1. Al$_{2}$CoTi$_{6}$ in No. 189: r²SCAN E$_{form}$ -0.30 eV atom⁻¹
2. MgS$_{4}$SiTl$_{2}$ in No. 121: r²SCAN E$_{form}$ -0.91 eV atom⁻¹
3. Mn$_{2}$O$_{16}$Ta$_{4}$Zn$_{3}$ in No. 1: r²SCAN+U E$_{form}$ -2.58 eV atom⁻¹
4. Sr2PuS4 in Pbam: r²SCAN+rVV10 E$_{form}$ -2.20 eV atom⁻¹
5. Ag$_{3}$Ba$_{2}$Ge in No. 25: r²SCAN E$_{form}$ -0.35 eV atom⁻¹
6. CrInS$_{3}$Zr in No. 63: r²SCAN E$_{form}$ -1.14 eV atom⁻¹
7. CLaY in No. 59: r²SCAN+rVV10 E$_{form}$ -0.29 eV atom⁻¹
8. Ge$_{2}$LaPt$_{2}$ in No. 11: r²SCAN E$_{form}$ -1.03 eV atom⁻¹